## HF2⁻-mediated Si–O bond scission in the SiO2 model cluster Si(OH)3-OSi(OH)2F in water, 3 additional explicit H₂O, etchant at 1 mol L⁻¹, associative reaction path
PBE0-D3(BJ)/SMD//B3LYP-D4 results
remark: this method missed its lab check
Gibbs energy of the reactant complex relative to the separated reactants (25 °C): -13.5 kJ/mol
Gibbs energy of the first transition state relative to the separated reactants (Si-F forms, 25 °C): 42.0 kJ/mol
Gibbs energy of the intermediate relative to the separated reactants (adduct, 25 °C): 13.0 kJ/mol
Gibbs energy of the second transition state relative to the separated reactants (Si-O breaks and H transfer, 25 °C): 27.9 kJ/mol
Gibbs energy of the product complex relative to the separated reactants (25 °C): -7.1 kJ/mol

## cubic Cu (copper) in Fm-3m, randomly placed Sb atoms on Cu sites, 12.0 for every 100 atomic sites of the perfect crystal
LDA on PBEsol geometries results
remark: the lattice partly rebuilt itself on relaxing; a cell changed shape, which a film might not allow
density of states at the Fermi level: 0.30 states/(eV atom)

## 3C-carborundum, Al–O defect pair (Al_Si–O_C), minimum-energy configuration at every charge state
r2SCAN meta-GGA results
remark: not checked against measurements
relaxation volume (charge +1, Fermi level at the valence band top): 1.1 Å³
relaxation volume (charge +1, Fermi level at the conduction band bottom): 0.7 Å³
slope of the formation energy with tensile biaxial strain in the (001) plane (charge +1, Fermi level at the valence band top): -22 meV/%
slope of the formation energy with tensile strain under uniaxial stress along [110] (charge +1, Fermi level at the valence band top, minimum over orientations): -15 meV/%
slope of the formation energy with tensile strain under uniaxial stress along [110] (charge +1, Fermi level at the valence band top, maximum over orientations): -9 meV/%

## amorphous InGaZnO4, O atom (bonded to 2 In and 1 Ga; 3.38 Å from the defect) at an O vacancy with one H 2.2 Å away (charge -1; as H on metal; the missing O was bonded to 1 In, 1 Ga and 1 Zn; the metals nearest to the vacant site are In at 1.6 Å, Ga at 1.7 Å, Zn at 2.5 Å, Zn at 2.7 Å and Ga at 3.7 Å)
LAK on r2SCAN geometries results
remark: such values missed their lab check; a learned potential made the glass; metals trap two of the electrons, and in HSE06 such forms are almost never as stable as charge +1
quadrupole coupling C_Q of ¹⁷O: 5.23 MHz

## amorphous In-Zn oxide (In:Zn = 2:1), In atom (bonded to 5 O; 3.69 Å from the defect) at an O vacancy (charge 0; the missing O was bonded to 1 In and 2 Zn; nearest metals Zn at 1.7 Å, In at 1.8 Å, Zn at 2.4 Å, In at 3.5 Å and In at 3.5 Å)
r2SCAN meta-GGA results
remark: not checked against measurements; a learned potential made the glass; includes a lasting rearrangement of the glass; with the core hole its sign may differ
initial-state In 1s binding-energy shift (relative to its element's mean in the defect-free film): 0.06 eV
initial-state In 1s binding-energy shift (relative to the same atom without the defect): -0.30 eV

## reaction Al(Me-amd)Cl* → AlCl* + Me-amd* on Al-terminated NiAl(100), Me-amd: N,N'-dimethylacetamidinate
rev-vdW-DF2 results
remark: this method missed its lab check
activation barrier from the adsorbed reactant: 0.66 eV

## GaN (P63mc) with Cl on 1.39% of the N sites (6.1×10²⁰ cm⁻³), periodic array of neutral dopants, at the undoped r2SCAN lattice, no spin-orbit coupling
LAK on r2SCAN geometries results
remark: the same calculation in HSE06 missed its lab check
Fermi level above the valence band edge: 3.964 eV
rise of the absorption edge: 1.453 eV
optical effective mass of the electrons: 0.463 m_e
unscreened plasma energy: 1.91 eV

## reaction Al(acac)I2* → Al(acac)I* + I* on Al-terminated Ni2Al3(10-11), acac: acetylacetonate
harmonic transition-state theory on optB88-vdW//rev-vdW-DF2 results
remark: the same calculation in rev-vdW-DF2 missed its lab check on barriers; no saddle, as the path falls straight to the products
log10 of the forward rate constant in s⁻¹ (200 °C): 11.8
log10 of the forward rate constant in s⁻¹ (300 °C): 11.9
log10 of the forward rate constant in s⁻¹ (400 °C): 12.0
log10 of the backward rate constant in s⁻¹ (300 °C, per site at unit coverages): 5.6
log10 of the reaction probability per collision from the gas (300 °C): 0.0

## the reaction SiH3Cl* → SiH3* + Cl* on Ni/Si-terminated NiSi(111) precovered with 1.3 iPr-amd per nm², 1.54 nm² cell, iPr-amd: N,N'-diisopropylacetamidinate
rev-vdW-DF2 results
remark: not checked against measurements; an adsorbed state may be short-lived
reaction energy (each species adsorbed separately): -1.11 eV

## diamond cubic Si in Fd-3m, In on Si's site next to interstitial Fe, in its lowest form at each charge
DD-r2SCAN results
relaxation volume (charge 0): 15.4 Å³
slope of the formation energy with tensile biaxial strain in the (001) plane (charge 0, minimum over orientations): -130 meV/%
slope of the formation energy with tensile biaxial strain in the (001) plane (charge 0, maximum over orientations): -100 meV/%
slope of the formation energy with tensile strain under uniaxial stress along [110] (charge 0, minimum over orientations): -61 meV/%
slope of the formation energy with tensile strain under uniaxial stress along [110] (charge 0, maximum over orientations): -33 meV/%

## amorphous In-Ga oxide (In:Ga = 1:1), O atom (bonded to 3 In and 1 Ga at 2.02 to 2.33 Å), defect-free, quenched sample 6
r2SCAN meta-GGA results
remark: such values missed their lab check; a learned potential made the glass
quadrupole coupling C_Q of ¹⁷O: 2.06 MHz
field-gradient asymmetry η: 0.46

## wurtzite GaN in P63mc, Ca on Ga's site next to Mn on Ga's site, charge -1, spin 2, about Cs symmetry, nucleus: N with 1 Mn at 1.87 Å, 2 Ga at 1.91 Å and 1 Ca at 2.26 Å, 1.87 Å from the atom with the most spin
HSE06 hybrid DFT results
net p spin on the atom (in its PAW sphere): -0.060 electrons

## amorphous In-Ga oxide (In:Ga = 2:1), O atom (bonded to 2 In and 1 Ga; 2.91 Å from the defect) at an O vacancy holding two H (charge 0; as two H on metals; the missing O was bonded to 2 In and 2 Ga; nearest metals Ga at 2.0 Å, Ga at 2.0 Å, In at 2.6 Å, In at 2.6 Å and Ga at 3.5 Å)
r2SCAN meta-GGA results
remark: such values missed their lab check; a learned potential made the glass
quadrupole coupling C_Q of ¹⁷O: 5.36 MHz
field-gradient asymmetry η: 0.20

## AlH3(N(CH3)3) adsorbed on Al/Co-terminated CoAl(110) precovered with 14.3 Al per nm², 0.91 nm² surface supercell
optB88-vdW//rev-vdW-DF2 results
remark: the same calculation in rev-vdW-DF2 missed its lab check on clean surfaces; it may split as it lands
change in adsorption energy from the clean surface (positive if weaker): 1.56 eV

## Rh atom inserted into amorphous Ge2As3Se5, q = 0, cell-to-cell mean
PBEsol on r2SCAN geometries results
remark: not checked against measurements; a learned potential made the glass; charge or spin leaves the guest in some cells; the guest binds to a flaw of the glass in some cells; the glass settles at the lowest site, which raises the barrier
barrier to migrate 10 Å from its lowest site: 1.60 eV

## amorphous indium gallium oxide with an atomic In:Ga ratio of 1:5, O atom (neighbours Ga at 1.79 Å (which has 3 O), Ga at 2.07 Å (5 O), In at 2.13 Å (4 O); 2.61 Å from the defect) at an O vacancy with one H 3.9 Å away (charge 0; as H on metal; the missing O was bonded to 1 In and 2 Ga; the metals nearest to the vacant site are Ga at 1.8 Å, In at 1.8 Å, Ga at 2.3 Å, In at 3.3 Å and Ga at 3.5 Å)
LAK on r2SCAN geometries results
remark: a learned potential made the glass; this form is never the stable one in HSE06
net s spin on the atom (in its PAW sphere): 0.003 electrons
net p spin on the atom (in its PAW sphere): 0.070 electrons

## vitreous Al2SiO5, one Kr atom, at one cell's bottleneck, in a ring of 3 Al, 4 Si and 7 O atoms, centred 0.95 Å from the nearest atom of the undisturbed glass, closest contact Kr to Al 2.56 Å
r2SCAN on r2SCAN+rVV10 geometries results
remark: not checked against measurements; a learned potential made the glass; bonds of the glass change
barrier to permeation (highest point of the easiest path through the glass, relative to the free gas): 3.63 eV
barrier to diffusion (highest point of the easiest path through the glass, relative to the lowest site): 3.53 eV

## free-standing wurtzite (P6_3mc) AlN(0001) slab with 2 cation layers, 2×2 surface unit cell, area 33 Å², 3 F⁻ added to the positively charged face and an equal number of H⁺ to the negatively charged face
HSE06 on r2SCAN+rVV10 geometries results
remark: this method missed its lab check; sensitive to the arrangement of H; the k-mesh can miss a band edge
ionisation energy (from the bulk band edge, polarization's positive face): 8.14 eV

## ScF3(100) at its fivefold site, reaction Sc* + F* + NH3(g) → Sc(NH2)* + HF(g) at a top Sc atom (originally bonded to 5 F), 1.62 nm² cell
RPBE//r2SCAN+rVV10 results
remark: not checked against measurements; includes a rearrangement of the surface
reaction energy of the ligand's uptake: 1.21 eV

## reaction Rh(Me-amd)(CO)2* → Rh(Me-amd)(CO)* + CO* on Rh(111) precovered with 15.9 Zn per nm², 1.57 nm² cell, Me-amd: N,N'-dimethylacetamidinate
RPBE//rev-vdW-DF2 results
remark: the barrier may be too high, as the path starts above the reactants' lowest state; the reactant is unbound in this method, so this means little
activation barrier from the adsorbed reactant: 0.97 eV

## a rearranged form of bare monoclinic ZrO2(001), after adsorbing 2.8 HCl per nm², 1.07 nm² cell
r2SCAN+rVV10 results
remark: a rebuilt layer, which a real surface needn't reach
mean Bader charge before the modification (surface O bonded to 1 H of the added atoms): -1.25 e
mean Bader charge after the modification (surface O bonded to 1 H of the added atoms): -1.31 e
mean length of the intact back bonds to Zr before the modification (surface O bonded to 1 H of the added atoms): 1.987 Å
mean length of the intact back bonds to Zr after the modification (surface O bonded to 1 H of the added atoms): 2.160 Å

## reaction Ir(CH2CHCHCH2)Cp(g) + 4/3 O3(g) → Ir(s) + CpH(g) + 5/6 CH2CHCHCH2(g) + 2/3 CO2(g) + 4/3 O2(g)
ωB97M-V with measured sublimation enthalpies results
remark: this method missed its lab check
reaction enthalpy at 298 K: -5.62 eV

## MgZnO2 (space group 26, Pmc2₁) with an Nb concentration of 6.6×10²⁰ cm⁻³ on Mg sites (3.12% of them), atomically ordered alloy, neutral dopants on a regular lattice, r2SCAN cell of the dopant-free crystal, SOC off
r2SCAN meta-GGA results
remark: not checked against measurements
Fermi level above the conduction band edge (undoped host with as many electrons in rigid bands): 0.752 eV
density of states at the Fermi level (undoped host with as many electrons in rigid bands): 1.6e+21 per eV per cm³

## oxygen interstitial close to the amorphous HfO2/amorphous In3GaZn2O8 interface, 0.3 Å deep in amorphous In3GaZn2O8 measured from interface 2, 0 state with 1 Hf, 1 In and 1 O neighbours, -2 state with 2 Hf and 1 In neighbours
r2SCAN meta-GGA results
remark: one site in one model; one charge is only metastable; the glass itself may hold the carrier; not converged with the cell's size; its depth differs with its charge; the same calculation in HSE06 missed its lab check
transition level above valence band of amorphous In3GaZn2O8 (0/-1): 1.76 eV